Calculated properties

crystal, theory, shortest bond from adsorbate C to surface Rh [Å], C-H bond length within the adsorbate [Å], longest C-C bond length within the adsorbate [Å], C-O bond length within the adsorbate [Å]
CHCCO adsorbed on Rh(100), rev-vdW-DF2, 2.03, 1.10, 1.43, 1.19